Calculated properties

CuAg₂Zn₃ in No. 12 / r2SCAN meta-GGA / bare intraband plasma frequency ħω_p 8.51 eV / unscreened plasma energy (minimum over polarisation directions) 8.25 eV / lowest plasmon frequency 9.78 eV / localized surface plasmon resonance quality factor −ε_1/ε_2 at 633 nm 1.2 / solar absorptance of an opaque sample 20 % / visible light transmission (VLT) through a 10 nm film 27 %
PdGa₁₂Al₆ in No. 148 / r2SCAN meta-GGA / heat of formation 0.02 eV per atom